Simulation summary

r2SCAN meta-GGA gives the SRO (11-1) surface (P2<sub>1</sub>/m, no. 11) (O-terminated, with O beneath, from the bulk band edges) an ionization potential (IP) of 4.43 eV.

r2SCAN meta-GGA gives the DyAsTe (101) surface (Pnma, no. 62) (DyTe-terminated, with Te beneath, from the bulk band edges) (remark: 4f levels left out) an ionization potential (IP) of 4.21 eV.

HSE06 hybrid DFT gives the Ba<sub>3</sub>CaSn<sub>2</sub> (011) surface (Ibam, no. 72) (Sn-terminated, with Ba beneath, from the bulk band edges) an ionization potential (IP) of 3.11 eV.

HSE06 hybrid DFT predicts that the CuAlTeS (11-1) surface (Cc, no. 9) (Cu-terminated, with S beneath, from the bulk band edges) has an ionization potential (IP) of 5.69 eV.